DFT results

MgZnO2 (space group I41/amd), -0.8% uniaxial strain along [001] by DFT (PBEsol) → energy relative to the unstrained cell 0.390 meV/atom, uniaxial stress, positive in tension -1.507 GPa
B2NP (space group P3m1), +3% biaxial strain in the (10-10) plane, other dimensions held by GFN1-xTB (tight binding) → energy relative to the unstrained cell 28.04 meV/atom, mean in-plane stress, positive in tension 15.73 GPa
VPd2Au (space group P4/mmm, tetragonal), [100] axis strained uniaxially by +0.75% by SevenNet-0 (machine-learned potential) → energy relative to the unstrained cell 0.423 meV/atom, uniaxial stress, positive in tension 1.143 GPa
zinc blende indium monophosphide, +2.4% uniaxial deformation along [110], cell otherwise fixed by Vashishta (force field) → energy relative to the unstrained cell 5.115 meV/atom, uniaxial stress, positive in tension 2.640 GPa
BNbO4 (space group F-43m, cubic), -1% equibiaxial strain in (001) by DFT (PBEsol) → energy relative to the unstrained cell 1.336 meV/atom, mean in-plane stress, positive in tension -1.172 GPa
Cd3In2GaP3Se3 (space group Cm, monoclinic), -0.8% equibiaxial strain in (010) by PET-OMat-S (machine-learned potential) → energy relative to the unstrained cell 1.048 meV/atom, mean in-plane stress, positive in tension -0.803 GPa
Sr2SnO2SeS (space group Cm, monoclinic), -0.5% equibiaxial strain in (100) by DFT (PBEsol) → energy relative to the unstrained cell 0.372 meV/atom, mean in-plane stress, positive in tension -0.591 GPa
wurtzite zinc monoxide (space group P63mc, hexagonal), applied [0001]–[11-20] shear of +3% by PET-OMat-S+D3(BJ) (machine-learned potential) → energy relative to the unstrained cell 1.380 meV/atom, shear stress 1.159 GPa